DFT results

Calculations on B on F's site in CaF2 (space group Fm-3m) with r2SCAN (remark: the spin is unsure; this charge state isn't settled) yield a local moment on the B atom (charge +1, in its PAW sphere) of 0.39 μB, a local moment on the B atom (charge 0, in its PAW sphere) of 0.70 μB, a local moment on the B atom (charge -1, in its PAW sphere) of 0.97 μB and a local moment on the B atom (charge -2, in its PAW sphere) of 0.63 μB.

With r2SCAN, we obtain for boron replacing oxygen in bromellite (BeO) (remark: the spin is unsure; this charge state isn't settled) a local moment on the B atom (charge +2, in its PAW sphere) of 0.39 μB, a local moment on the B atom (charge 0, in its PAW sphere) of 1.09 μB and a local moment on the B atom (charge -1, in its PAW sphere) of 0.69 μB.

With r2SCAN, we obtain for boron replacing nitrogen in beta-N4Si3 (2c Wyckoff site, 3 Si neighbors, mean distance 1.73 Å) (remark: the spin is unsure) a local moment on the B atom (charge +1, in its PAW sphere) of 0.24 μB and a local moment on the B atom (charge -1, in its PAW sphere) of 0.31 μB.